According to r²SCAN, ZnCuIr4Sn4 [C2/m] has a volume of 17.9 Å³ per atom.